Task: estimate the ωB97M-V//ωB97X-D3(BJ) result for gaseous PH2(NH2) (name: aminophosphine) (remark: not checked against measurements).
Answer: vertical IE 9.86 eV and IE_ad 8.53 eV

Q: What does B2GP-PLYP-D3(BJ)//ωB97X-D3(BJ) give for gaseous OCH2CF3 (name: 2,2,2-trifluoroethoxyl radical) (remark: not checked against measurements)?
A: The vertical IE is 11.68 eV, the IE_ad (rearranged cation structure) is 7.80 eV, the vertical first electron affinity is 2.29 eV and the first VDE of the corresponding monoanion is 2.72 eV.